Formula, System, Method, Length of the new Ge-Sn bond in the product [Å]
Cl-covered Ge(001)-2×1, "reaction GeH4(g) + Cl* → GeH3* + HCl(g) (exchange with a surface group; the two bonds swap partners) at a surface Sn atom next to Ge, cell cross-section 2.56 nm² parallel to the surface", r2SCAN+rVV10, 2.61